Hf3PdNi2 in P4/mmm was studied in HSE06, where its average volume per atom equals 16.7 Å3/atom. tetragonal V2Fe2PtNi3 in #107 (in the unit cell of Mn2Fe2PtNi3) was studied in LDA, where its density of states N(E) averaged over approximately EF ± 0.2 eV equals 0.886 states/eV per atom, its spin polarization around the Fermi energy equals -2.56 % and its maximum local spin moment equals 2.261 μB. tetragonal LuPt3Ge in #99 was studied in MACE-MPA-0 (machine-learned potential) (remark: without LO-TO splitting), where its highest-frequency Γ mode without LO–TO splitting equals 286 cm-1. Within PBEsol, cubic Pt2MnGa in #225 is found to have an average volume per atom of 14.4 Å3/atom.